compound	space group	theory	film's extinction coefficient k at 365 nm	film's refractive index n at 365 nm
Y3RuAl3Si2	P-62m	r2SCAN, with independent particles	2.96	3.09